DFT results

| compound | symmetry | case | method | remark | specific surface energy [J/m²] |
|---|---|---|---|---|---|
| alpha-Rb₂Te (010) surface | - | d_slab = 5.5 Å | HSE06 | - | 0.1 |
| CaMg₃Cu₃ (0001) surface | P6₃/m | d_slab = 6.3 Å | SG4 | doubtful: it includes the strain energy of another functional's geometry | 1.0 |
| Pt8PdAl2 | C2/m | (001) surface, 11.9 Å film | r2SCAN+SOC | doubtful: it includes the strain energy of another functional's geometry | 1.9 |
| Sc₂CrC₂ (001) surface | C2/m | d_slab = 11.0 Å | MACE-MPA-0 (machine-learned potential) | - | 2.1 |